* Ru(0001) (clean), band of the Ru-C stretch of CH bonded to two C and Ru (mixed with the skeletal bend at CH bonded to two C and Ru; the lower in wavenumber of 2 such; 2 modes per cell) at the reacting site after the step RuCp2 → Ru(C5H5)* + C5H5*, simulation cell of 1.0 nm²: DFT-PBEsol (remark: the product may have lower forms) mean length of the stretching bonds 2.250 Å
* H-passivated Ge(100)-2×1 surface made up of H–Ge–Ge–H dimers, band of the Ge-H stretch of GeH bonded to three Ge (one mode per cell) at the reacting site before the step Ge-H* + Hf(NEtMe)4 → Ge-NEtMe* + HfH(NEtMe)3, simulation cell of 1.3 nm²: r2SCAN+rVV10 mean length of the stretching bonds 1.541 Å, Cartesian force constant between the bond's two atoms (along the bond) 15.0 eV/Å²
* Q³ α-cristobalite SiO2(101) surface (4.9 SiOH nm⁻²), band of the O-H stretch of weakly hydrogen-bonded OH bonded to Si (the 3rd highest in wavenumber of 3 such; one mode per cell) at the reacting site after the step Hf-O-H* + HfCl4 → Hf-O-HfCl3* + HCl (earlier: HfCl4 binds at O-H and loses Cl as HCl, then H2O replaces the grafted group's Cl with OH, releasing HCl (three times)), simulation cell of 1.6 nm²: DFT-PBEsol (remark: the product may have lower forms) mean length of the stretching bonds 0.988 Å
* amorphous InGaZnO4 with 6.9 OH per nm², band of the W-F stretch of F bonded to W (the higher in wavenumber of 2 such; one mode per cell) at the reacting site after the step O-H* + O-WF5* → (O)2WF4* + HF (earlier: WF6 binds at O-H and loses F as HF), 1.2 nm² cell: r2SCAN+rVV10 (remark: one small patch, and a learned potential made the glass; the product may have lower forms) mean length of the stretching bonds 1.853 Å, Cartesian force constant between the bond's two atoms (along the bond) 27.1 eV/Å²